- half-Heusler ScPdBi (space group F-43m): the relaxation of a second structure type (r2SCAN) change in DFT band gap on transformation to the ZrBeSi-type structure -0.25 eV, ΔV/V0 (original phase → ZrBeSi-type) -7.5 %
- half-Heusler ZrPdGe: the relaxation of a second structure type (r2SCAN) change in DFT band gap on transformation to the ZrBeSi-type structure -0.74 eV, ΔV/V0 (original phase → ZrBeSi-type) -9.4 %
- YRhTe (space group F-43m): the relaxation of a second structure type (r2SCAN) change in DFT band gap on transformation to the ZrBeSi-type structure -0.61 eV, ΔV/V0 (original phase → ZrBeSi-type) -2.9 %
- YPtSb (space group F-43m): the relaxation of a second structure type (r2SCAN) change in DFT band gap on transformation to the ZrBeSi-type structure -0.46 eV, ΔV/V0 (original phase → ZrBeSi-type) -3.3 %
- LaNiSb (space group F-43m): the relaxation of a second structure type (r2SCAN) change in DFT band gap on transformation to the ZrBeSi-type structure -0.57 eV, ΔV/V0 (original phase → ZrBeSi-type) -0.7 %
- half-Heusler ZrNiSn (space group F-43m): the relaxation of a second structure type (r2SCAN) change in DFT band gap on transformation to the ZrBeSi-type structure -0.61 eV, ΔV/V0 (original phase → ZrBeSi-type) -5.8 %
- half-Heusler LiZnAs (space group F-43m): the relaxation of a second structure type (r2SCAN) change in DFT band gap on transformation to the ZrBeSi-type structure 0.01 eV, ΔV/V0 (original phase → ZrBeSi-type) 6.6 %
- half-Heusler FeTiTe: the relaxation of a second structure type (r2SCAN) change in DFT band gap on transformation to the ZrBeSi-type structure -1.28 eV, ΔV/V0 (original phase → ZrBeSi-type) -1.2 %